Simulation summary

Compound & Symmetry & Case & Functional & Remark & Result \\
\hline
La$_{4}$Mn$_{3}$Co$_{5}$Ge$_{4}$ & No. 160 & - & DFT (LDA) & - & electronic DOS in a window of about ±0.4 eV centered on the Fermi energy 0.875 states/eV per atom; spin polarization ratio near the Fermi energy -2.24 %; maximum local spin moment 1.711 μ_B; mixing energy relative to LaCo$_{2}$Ge and LaMn$_{2}$Ge in the R$\bar{3}$m structure 20.38 meV/atom \\
AlGa3As4 & Pm-3m & - & DFT-PBE & - & electronic DOS in a window of about ±0.4 eV centered on the Fermi energy 0.474 states/eV per atom \\
HfWN$_{2}$ & No. 187 & - & DFT-PBEsol & - & electronic DOS in a window of about ±0.4 eV centered on the Fermi energy 0.195 states/eV per atom \\
Ta$_{3}$CN$_{2}$ & No. 44 & - & DFT-PBEsol & - & electronic DOS in a window of about ±0.4 eV centered on the Fermi energy 0.394 states/eV per atom \\
In$_{2}$AlPSb$_{2}$ & No. 156 & - & DFT-PBEsol & - & electronic DOS in a window of about ±0.4 eV centered on the Fermi energy 0.086 states/eV per atom \\
β-MoB$_{2}$ & - & neutral vacancy on the B sublattice (V$_{B}$) (site 1 of 2), 24-atom simulation cell & DFT-r2SCAN & - & electronic DOS in a window of about ±0.4 eV centered on the Fermi energy 0.336 states/eV per atom \\
LiZn$_{3}$ & No. 194 & - & rSCAN & doubtful & electronic DOS in a window of about ±0.4 eV centered on the Fermi energy 0.207 states/eV per atom \\
LiMg$_{2}$Ag & No. 225 & - & DFT (LDA) & - & electronic DOS in a window of about ±0.4 eV centered on the Fermi energy 0.330 states/eV per atom \\
BaSrPt2As2 & P-3m1 & neutral Pt vacancy, 24-atom cell & DFT-PBEsol & doubtful & electronic DOS in a window of about ±0.4 eV centered on the Fermi energy 0.520 states/eV per atom \\
In$_{2}$Te$_{3}$ & No. 71 & neutral vacancy on the Te sublattice (V$_{Te}$) (site 4 of 4), 30-atom simulation cell & DFT-PBEsol & - & electronic DOS in a window of about ±0.4 eV centered on the Fermi energy 0.441 states/eV per atom \\
Hf$_{2}$ZrCN$_{2}$ & No. 42 & - & DFT-PBE & - & electronic DOS in a window of about ±0.4 eV centered on the Fermi energy 0.226 states/eV per atom \\
TaMoSe$_{4}$ & - & Nb at the Ta position (Nb$_{Ta}$) in a sheet, Nb doping level: 25% & DFT-r2SCAN & doubtful & electronic DOS in a window of about ±0.4 eV centered on the Fermi energy 0.460 states/eV per atom \\